r2SCAN gives an In atom (bonded to 6 O at 2.08 to 2.26 Å) in amorphous 10:1:1 indium-gallium-zinc oxide (pristine structure from quench run 5) (remark: such values missed their lab check, which had only other elements; a learned potential made the glass) a quadrupole coupling C_Q of ¹¹⁵In of -185 MHz and a field-gradient asymmetry η of 0.45.